Simulation summary

Al4Mo2Sc in I4/mmm
functional: DFT-PBEsol
bulk resistivity at room temperature: 21 μΩ·cm

Mo3Nb2Ta4 in P-3m1, on the lattice of Nb2W4Mo3
functional: DFT-PBEsol
bulk resistivity at room temperature: 9 μΩ·cm

CS3Y4 in I4/mmm
functional: DFT-PBEsol
bulk resistivity at room temperature: 24 μΩ·cm

Ru3V2Zr in P4/mmm
functional: DFT-r2SCAN
bulk resistivity at room temperature: 42 μΩ·cm

GeN2Ti3 in P6_3/mmc
functional: DFT-r2SCAN
bulk resistivity at room temperature: 43 μΩ·cm

Mo2Ti3Zn in P4/mmm
functional: DFT-PBEsol
bulk resistivity at room temperature: 34 μΩ·cm

LaTi2Ir2 in I4/mmm
functional: DFT-PBEsol
bulk resistivity at room temperature: 40 μΩ·cm

ZrTi3C4 in Cmmm
functional: DFT-PBEsol
bulk resistivity at room temperature: 16 μΩ·cm

C3Nb2Ti2 in I4/mmm, on the lattice of Ti2W2C3
functional: DFT-PBEsol
bulk resistivity at room temperature: 25 μΩ·cm

GeSiTa in P4/mmm
functional: DFT-PBEsol
bulk resistivity at room temperature: 11 μΩ·cm
measured: GeSiTa (P6222): resistivity 60 μΩ cm (298 K)

CuW4 in I4/mmm
functional: DFT-r2SCAN
bulk resistivity at room temperature: 74 μΩ·cm

AuMg5 in P4/mmm, on the lattice of Mg5Ni
functional: DFT-r2SCAN
bulk resistivity at room temperature: 5 μΩ·cm